Compound & Symmetry & Functional & Remark & Formation energy [eV/atom] \\
\hline
C₉H₇N₃ & P1̄ & r2SCAN+D3(BJ) & - & 0.07 \\
As1 Na2 O4 Y1 & P2/m & RPA@r2SCAN & - & -2.15 \\
ordered In₀.₂₅Ga₀.₅Al₀.₂₅As & I4̄ & r²SCAN & - & -0.48 \\
Cu3 In2 Sb1 & P4/mmm & HSE & doubtful: it includes the strain energy of another functional's geometry & 0.14 \\
Bi1 Cl6 Mg1 Rb1 & P312 & MACE-MPA-0 (machine-learned potential) & - & -1.67 \\
Mg1 Pb1 Se3 Sn1 & P3m1 & r²SCAN & - & -0.80 \\
In8AsP3Sb4 & C2 & LAK & doubtful: it includes the strain energy of another functional's geometry & -0.35 \\
S2 Se6 Sn3 W1 & P3m1 & SevenNet-0 (machine-learned potential) & doubtful: it includes the strain energy of another functional's geometry & -0.33 \\
FrAg2CuTe2 & C2/m & GGA-PBEsol & - & -0.24 \\
Co3 Mo4 Ni1 Rh8 & Cm & HSE & doubtful & -0.22 \\
Al2 Fe1 Ir2 Mn1 Sc2 & P4̄m2 & SCAN+rVV10 & doubtful: it includes the strain energy of another functional's geometry & -0.76 \\
Cu1 Hf2 Ir1 Ti2 & P4/mmm & LDA & doubtful: it includes the strain energy of another functional's geometry & -0.40 \\
RuPt2Ni2Ga5 & P4mm & GGA-PBEsol & - & -0.44 \\
Co1 Li1 Sn1 Ti1 & F4̄3m & PET-OMat-S (machine-learned potential) & - & -0.43 \\
In1 La3 N2 & P6₃/mmc & PET-OMat-S (machine-learned potential) & - & -1.06 \\
C₅H₆N₂S₅ & P1̄ & rVV10 & - & -0.05 \\